{"compound": "Sr6S5Se", "space_group": "C2/m", "method": "DFT (PBEsol)", "formation energy [eV/atom]": -2.19}
{"compound": "RhNiCo2W2", "space_group": "C2", "method": "SevenNet-l3i5 (machine-learned potential)", "formation energy [eV/atom]": -0.09}
{"compound": "Cu2MgSiSe3Te", "space_group": "Cm", "method": "optPBE-vdW", "remark": "doubtful: it includes the strain energy of another functional's geometry", "formation energy [eV/atom]": -0.46}
{"compound": "Bi5Se8", "space_group": "F-43m", "method": "DFT (PBEsol)", "formation energy [eV/atom]": -0.25}